Simulation summary

formula & system & functional & remark & result \\
\hline
bare Si0.5Ge0.5(100), with buckled dimers (p(2×2)) & reaction Si2H6 → SiH3* + SiH3*, 1.22 nm² cell & HSE06-D3(BJ)//r2SCAN+rVV10 & not checked against measurements; one random arrangement of the alloy & adsorbed-product state energy with respect to the isolated reactants -2.36 eV \\
the reaction WOCl3* → WOCl2* + Cl* on W(110) & - & RPBE//rev-vdW-DF2 & this method puts whole depositions too far uphill & ΔE of reaction with adsorbates at infinite separation -0.32 eV \\
ZrSiO4 with an amorphous structure & reaction Zr-O + H2O → Zr-OH + H-O of one molecule with one Zr-O bond, lowest of all such bonds tested & r2SCAN on r2SCAN+rVV10 geometries & the same calculation in r2SCAN+rVV10 missed its lab check on reaction energies; a learned potential made the glass; the search is unsure in glasses with a metal; the attacked bond doesn't fully break & ΔE_rxn (vs. free molecule + empty glass, negative = favourable) -1.30 eV \\
reaction Ti(CH3NCH2)(N(CH3)2)3* → Ti(N(CH3)2)3* + CH3NCH2* on Al-terminated Al3Ti(110) & - & rev-vdW-DF2 & this method puts whole depositions too far uphill & ΔE of reaction with adsorbates at infinite separation -0.63 eV \\
Si28B6P4O75 model of BPSG with three B and two P for every 14 Si & reaction B-O + NH3 → B-NH2 + H-O of one molecule with one B-O bond, at one 1.37 Å bond chosen for a low-energy saddle point, where the B under attack has 3 O neighbours and the leaving O has 1 B and 1 Si, its other bond lying at 144° to this one & PBE0-D3(BJ) on r2SCAN+rVV10 geometries & the same calculation in r2SCAN+rVV10 missed its lab check on reaction energies; the glass is a bond-switching model & ΔE_rxn (vs. free molecule + empty glass, negative = favourable) 0.33 eV \\
SiH2F(ads) → SiH2(ads) + F(ads) on the Mo(321) surface & - & r2SCAN+rVV10//rev-vdW-DF2 & not checked against measurements & ΔE of reaction with adsorbates at infinite separation -0.42 eV \\
the reaction CH3CCHC* → CH2CCHC* + H* on Rh(111) & - & optB88-vdW//rev-vdW-DF2 & not checked against measurements & ΔE of reaction with adsorbates at infinite separation -0.14 eV \\
clean Cu(111) & reaction HfI4 → HfI3* + I*, 0.88 nm² supercell & rev-vdW-DF2//r2SCAN+rVV10 & not checked against measurements & adsorbed-product state energy with respect to the isolated reactants -2.12 eV \\
amorphous Ta2O5 with 4.7×10¹⁴ OH/cm² & reaction MoOF4 → MoOF3* + F*, 1.27 nm² supercell & rev-vdW-DF2//r2SCAN+rVV10 & not checked against measurements; one patch of a glass that a learned potential made; the slab has a lower form & adsorbed-product state energy with respect to the isolated reactants -0.96 eV \\
*CH3C(NH)NH2 → *CH3C(N)NH2 + *H on the Al/Co-terminated CoAl(110) facet & - & RPBE//rev-vdW-DF2 & not checked against measurements & ΔE of reaction with adsorbates at infinite separation -0.81 eV \\
amorphous SiO2 with 4.1×10¹⁴ OH/cm² & reaction [C4H10O3P]* + Ru(dmbd)(CO)3 → [C4H10O3P]Ru(dmbd)(CO)2* + CO (Ru(dmbd)(CO)3 = tricarbonyl(2,3-dimethylbutadiene)ruthenium) at a full inhibitor layer of butylphosphonic acid (bound by BuPO3H2 + OH* → PC4H10O3* + H2O; 3.4 per nm²), 1.45 nm² supercell & ωB97M-V//r2SCAN+rVV10 & not checked against measurements; one patch of a glass that a learned potential made; the slab has a lower form & adsorbed-product state energy with respect to the isolated reactants 0.23 eV; ΔE, separated reactants → separated products 0.39 eV \\
I loss from cyclo[CH(SiI3)CHCHCHCH]* to the surface, giving cyclo[CH(SiI2)CHCHCHCH]* + I*, on Ni/Si-terminated NiSi(111) & - & optB88-vdW//rev-vdW-DF2 & not checked against measurements & ΔE of reaction with adsorbates at infinite separation -1.50 eV \\